First-principles data

r2SCAN+rVV10 with HSE06 band edges predicts that calcium oxide (100) (Fm$\bar{3}$m) on top of barium titanate (110) (P4mm) has a hole barrier from the film into the substrate of 1.25 eV and an electron barrier from the substrate into the film of 3.28 eV.
r2SCAN+rVV10 with HSE06 band edges predicts that CuPN$_2$(110) (I$\bar{4}$2d) on top of zirconium diselenide (0001) (P$\bar{3}$m1) has a hole barrier from the film into the substrate of -0.442 eV and an electron barrier from the substrate into the film of 2.00 eV.
r2SCAN+rVV10 with HSE06 band edges predicts that R-3m Sb2Te2Se(0001) on C2/c Bi2Se3O10(100) has a hole barrier from the film into the substrate of 4.37 eV and an electron barrier from the substrate into the film of -0.114 eV.
r2SCAN+rVV10 with HSE06 band edges gives RbDyS$_2$(0001) (R$\bar{3}$m) on top of Ag$_2$BaSnS$_4$(010) (I222) (remark: 4f levels left out) a hole barrier from the film into the substrate of 1.01 eV and an electron barrier from the substrate into the film of 2.83 eV.
r2SCAN+rVV10 with HSE06 band edges predicts that copper tungsten sulfide (001) (I$\bar{4}$2m) on top of germanium(110) (Fd$\bar{3}$m), coincidence cell 3 has a hole barrier from the film into the substrate of -1.25 eV and an electron barrier from the substrate into the film of 0.379 eV.
r2SCAN+rVV10 with HSE06 band edges gives tin selenide (100) (Pnma) on top of SrIn$_2$P$_2$(10$\bar{1}$0) (P6$_3$/mmc) a hole barrier from the film into the substrate of -1.27 eV and an electron barrier from the substrate into the film of -1.29 eV.
r2SCAN+rVV10 with HSE06 band edges gives copper gallium sulfide (110) (I$\bar{4}$2d) on top of dicalcium germanide (011) (Pnma) a hole barrier from the film into the substrate of -1.66 eV and an electron barrier from the substrate into the film of -0.175 eV.
r2SCAN+rVV10 with HSE06 band edges predicts that potassium magnesium fluoride (100) (Pm$\bar{3}$m) on top of strontium titanate (100) (Pm$\bar{3}$m) has a hole barrier from the film into the substrate of -3.92 eV and an electron barrier from the substrate into the film of 2.55 eV.
r2SCAN+rVV10 with HSE06 band edges predicts that ZrCoBi(110) (F$\bar{4}$3m) on top of hafnium triselenide (001) (P2$_1$/m) has a hole barrier from the film into the substrate of 0.492 eV and an electron barrier from the substrate into the film of 0.961 eV.
r2SCAN+rVV10 with HSE06 band edges predicts that thorium dioxide (111) (Fm$\bar{3}$m) on top of gallium phosphide (111)B (F$\bar{4}$3m), coincidence cell 2 has a hole barrier from the film into the substrate of -2.68 eV and an electron barrier from the substrate into the film of 1.14 eV.
r2SCAN+rVV10 with HSE06 band edges gives argon(111) (Fm$\bar{3}$m) on top of SrMg$_2$N$_2$(0001) (P$\bar{3}$m1) a hole barrier from the film into the substrate of -7.71 eV and an electron barrier from the substrate into the film of -0.243 eV.
r2SCAN+rVV10 with HSE06 band edges predicts that I-4 ZnAl2Se4(100) on Amm2 KNbO3(100) has a hole barrier from the film into the substrate of -1.53 eV and an electron barrier from the substrate into the film of -1.59 eV.
r2SCAN+rVV10 with HSE06 band edges predicts that SmSF(001) (P4/nmm) on top of silicon(100) (Fd$\bar{3}$m) (remark: 4f levels left out) has a hole barrier from the film into the substrate of -1.89 eV and an electron barrier from the substrate into the film of -0.969 eV.
r2SCAN+rVV10 with HSE06 band edges predicts that rubidium selenide (111) (Fm$\bar{3}$m) on top of hafnium oxide (011) (Pbca) has a hole barrier from the film into the substrate of 2.04 eV and an electron barrier from the substrate into the film of -1.34 eV.
r2SCAN+rVV10 with HSE06 band edges predicts that Fd-3m Si(111) on I-42d MgGeP2(110) has a hole barrier from the film into the substrate of 0.958 eV and an electron barrier from the substrate into the film of -0.0115 eV.
r2SCAN+rVV10 with HSE06 band edges gives silicon nitride (10$\bar{1}$0) (P31c) on top of Ba$_3$P$_{14}$(010) (P2$_1$/c), coincidence cell 2 a hole barrier from the film into the substrate of -0.520 eV and an electron barrier from the substrate into the film of 3.19 eV.
r2SCAN+rVV10 with HSE06 band edges gives beryllium telluride (110) (F$\bar{4}$3m) on top of potassium tantalate (110) (Pm$\bar{3}$m) a hole barrier from the film into the substrate of 3.76 eV and an electron barrier from the substrate into the film of 2.72 eV.
r2SCAN+rVV10 with HSE06 band edges gives boron nitride (100) (F$\bar{4}$3m) on top of ScAlN$_2$(010) (Pmc2$_1$) [wurtzite (10-10)] a hole barrier from the film into the substrate of 1.47 eV and an electron barrier from the substrate into the film of 3.05 eV.
r2SCAN+rVV10 with HSE06 band edges predicts that zinc metavanadate (001) (C2/m) on top of scandium tantalate (010) (P2/c) has a hole barrier from the film into the substrate of 1.05 eV and an electron barrier from the substrate into the film of -1.16 eV.
r2SCAN+rVV10 with HSE06 band edges predicts that magnesium sulfide (100) (Fm$\bar{3}$m) on top of carbon(100) (Fd$\bar{3}$m) has a hole barrier from the film into the substrate of -2.91 eV and an electron barrier from the substrate into the film of -4.38 eV.
r2SCAN+rVV10 with HSE06 band edges gives R-3m MgCN2(01-12) on Fm-3m NaF(100) a hole barrier from the film into the substrate of 3.82 eV and an electron barrier from the substrate into the film of 0.0143 eV.
r2SCAN+rVV10 with HSE06 band edges predicts that InGaN$_2$(100) (Pmc2$_1$) [wurtzite (11-20)] on top of calcium sulfide (100) (Fm$\bar{3}$m) has a hole barrier from the film into the substrate of 0.749 eV and an electron barrier from the substrate into the film of -1.05 eV.
r2SCAN+rVV10 with HSE06 band edges predicts that barium chloride (101) (Pnma) on top of HZO(110) (P$\bar{1}$) [baddeleyite (110)] has a hole barrier from the film into the substrate of -0.762 eV and an electron barrier from the substrate into the film of 0.120 eV.
r2SCAN+rVV10 with HSE06 band edges gives silicon(100) (Fd$\bar{3}$m) on top of lithium orthotantalate (001) (C2/c) a hole barrier from the film into the substrate of 3.96 eV and an electron barrier from the substrate into the film of -1.08 eV.
r2SCAN+rVV10 with HSE06 band edges predicts that potassium triselenide (010) (Cmc2$_1$) on top of CZTS(100) (I$\bar{4}$), coincidence cell 2 has a hole barrier from the film into the substrate of -0.665 eV and an electron barrier from the substrate into the film of -0.511 eV.
r2SCAN+rVV10 with HSE06 band edges gives Sr$_3$SiO(100) (Pnma) on top of barium stannate (110) (Pm$\bar{3}$m) a hole barrier from the film into the substrate of 3.30 eV and an electron barrier from the substrate into the film of 1.40 eV.
r2SCAN+rVV10 with HSE06 band edges gives Pm-3m Ca3BiN(100) on C2/c LiTa3O8(010) a hole barrier from the film into the substrate of 4.59 eV and an electron barrier from the substrate into the film of 0.390 eV.
r2SCAN+rVV10 with HSE06 band edges predicts that tin dioxide (100) (P4$_2$/mnm) on top of magnesium antimonate (100) (P4$_2$/mnm) has a hole barrier from the film into the substrate of 0.167 eV and an electron barrier from the substrate into the film of -0.252 eV.
r2SCAN+rVV10 with HSE06 band edges predicts that magnesium tungstate (010) (P2/c) on top of titanium dioxide (100) (P4$_2$/mnm) has a hole barrier from the film into the substrate of 0.0104 eV and an electron barrier from the substrate into the film of 1.45 eV.
r2SCAN+rVV10 with HSE06 band edges gives Fd-3m Co3O4(110) on Fd-3m Si(110) a hole barrier from the film into the substrate of -1.95 eV and an electron barrier from the substrate into the film of 0.137 eV.
r2SCAN+rVV10 with HSE06 band edges gives calcium iodide (0001) (P$\bar{3}$m1) on top of boron nitride (0001) (P6$_3$/mmc) a hole barrier from the film into the substrate of -0.111 eV and an electron barrier from the substrate into the film of -1.35 eV.
r2SCAN+rVV10 with HSE06 band edges predicts that dicopper tin trisulfide (010) (Cc) on top of strontium titanate (110) (Pm$\bar{3}$m) has a hole barrier from the film into the substrate of 2.68 eV and an electron barrier from the substrate into the film of -0.0500 eV.